When sodium chromite (C2/m, monoclinic) is calculated with r²SCANh, the maximum atom-resolved spin moment is 2.476 Bohr magnetons.
We ran MACE-MPA-0 (machine-learned potential) on MnCoPt6 (P4/mmm, tetragonal) and found that its formation enthalpy is -0.21 eV per atom.
When PdNi7Ge4Si4 (Pm, monoclinic) (+1.5% biaxial strain in the (001) plane) is calculated with DFT-PBE, the a-axis length is 5.901 angstrom, the lattice parameter b is 3.450 angstrom, the unit-cell parameter c is 10.63 angstrom, the mass density is 7.057 g/cc, the ⟨d_NN⟩ is 2.346 angstrom and the shortest Si–neighbor distance in the first coordination shell is 2.297 angstrom.
When rock-salt tin monophosphide (Fm-3m, cubic) is calculated with PET-OMAD-S (machine-learned potential), the atomic volume is 20.9 Å³ per atom.
We ran DFT-PBEsol on Ba2ScNbO6 (Pmm2, orthorhombic) and found that its conduction-band effective mass is 0.81 m₀.
When ellisite (Tl3AsS3) (R3m) is calculated with DFT (LDA) (remark: doubtful: it includes the strain energy of another functional's geometry), the formation enthalpy is -0.29 eV per atom.
We ran rigid-ion Morse (force field) on ordered Zn2Ge0.5Si0.5O4 (I-4, tetragonal) (remark: without LO-TO splitting) and found that its top zone-centre optical mode is 897 cm-1.
When ordered AuCl0.6Br0.4 (Immm, orthorhombic) is calculated with DFT-PBEsol, the mass density is 9.676 g/cc, the unit-cell parameter c is 17.32 angstrom and the average distance from the Au site to its 6 nearest neighbors is 2.798 angstrom.